Calculated properties

| Compound | Space group | Case | Functional | Result |
|---|---|---|---|---|
| KTeO₂F | P2₁/c, No. 14 | - | r2SCAN | electron density of states mass 7.0 m_e; effective density of conduction states at 300 K 4.6e+20 per cm³; distance to the next conduction band 0.00 eV; hole mass 20 m_e; hole density of states mass 13 m_e; effective density of valence states at 300 K 1.2e+21 per cm³ |
| Mg₃Ag₂Sn | P4/mmm, No. 123 | Mössbauer signal from 119Sn nuclei | r2SCAN | isomer shift against CaSnO3 or SnO2 (Sn) 2.50 mm/s; quadrupole splitting (Sn) 0.55 mm/s; field gradient Vzz (Sn) -6.62 ×10²¹ V/m²; field gradient's asymmetry (Sn) 0.00 |
| SbO(AsO₄) | C2/c, No. 15 | - | r2SCAN shifted to the HSE06 gap | onset of direct absorption at 1 per μm 4.48 eV; calculated onset above band gap 0.48 eV; onset of direct absorption at 10 per μm 5.15 eV; direct absorption at 589 nm 0.00 per μm; efficiency of an ideal solar cell 0.5 μm thick by direct absorption 0.0 % |
| La₂In₂Ge | Cmcm, No. 63 | - | r2SCAN | states at the Fermi level 0.45 per eV per atom |